Calculated properties

## gaseous IrCp(C2Me2), name: (2-butyne)(cyclopentadienyl)iridium
ωB97X-D3(BJ) results
minimum center–ligand bond length r(Ir–C): 1.928 Å
largest Ir–C separation between centre and ligand: 2.239 Å
C2Me2-Ir-Cp angle: 180 degrees

## gaseous Ir(MeCp)(C2H4), name: (ethylene)(methylcyclopentadienyl)iridium
ωB97X-D3(BJ) results
minimum center–ligand bond length r(Ir–C): 2.062 Å
largest Ir–C separation between centre and ligand: 2.248 Å
C2H4-Ir-MeCp angle: 155 degrees

## gaseous Ir(MeCp)(CO)2, name: dicarbonyl(methylcyclopentadienyl)iridium
ωB97X-D3(BJ) results
minimum center–ligand bond length r(Ir–C): 1.857 Å
largest Ir–C separation between centre and ligand: 2.285 Å
∠C–Ir–C: 89 °
smallest C-Ir-MeCp angle: 135 degrees
largest C-Ir-MeCp angle: 136 degrees